Computed values

Task: estimate the DD-r2SCAN result for a C substitutional on Si next to the H interstitial in β-Si3N4 (spin-polarized, total moment 1 μB at charge state 0 and 0 μB at charge state -1, not the lowest-energy structure but a metastable one at charge state 0) (remark: it has rearranged away from the named sites; one charge is never the lowest (negative U)).
Answer: generalized coordinate change ΔQ, charge states 0/-1 1.03 amu^½ Å and maximum atomic displacement between charge states 0 and -1 0.11 Å

Q: What does transition-state theory on optB88-vdW//r2SCAN+rVV10 give for the reaction Ru(cymene)(chd·H)* + H2 → RuH(cymene)* + chd·H2 on methylated amorphous SiO2 (a model of SiOCH), with 2.8 Si-CH3 and 1.4 OH per nm², carrying the product of O-H* + Ru(cymene)(chd) → O-Ru(cymene)(chd·H)* (lateral cell area 1.45 nm², under 10 Pa of gas) (remark: not checked against measurements; one patch of a glass that a learned potential made; the slab may have a lower form)?
A: The log10 of the desorption rate constant of the gaseous product in s⁻¹ at 250 °C is 12.2.

Task: estimate the ωB97M-V/SMD//B3LYP-D4 result for the aqueous oxidation of the Si-Si bond of Si(SiH3)F2-SiH3 (a cluster model of silicon) by H2SO5 (3 further explicit waters, etchant at 1 mol/L, its parts already together, multistep oxidation) (remark: this method missed its lab check; the change with temperature is unreliable).
Answer: largest free energy barrier at 80 °C measured from the reactants or any preceding minimum 87.4 kJ mol⁻¹, log10 of the Eyring rate constant per bond (s⁻¹) at 80 °C and 1 M preassociated etchant -0.1, largest free energy barrier at 130 °C measured from the reactants or any preceding minimum 97.5 kJ mol⁻¹ and log10 of the Eyring rate constant per bond (s⁻¹) at 130 °C and 1 M preassociated etchant 0.3

Q: What does LDA give for zinc blende AlN with Sc on 25% of the cation sites (stress-free, one quasi-random Al36Sc12N48 cell) (remark: not checked against measurements)?
A: The E − E_wz is 96.5 meV per formula unit.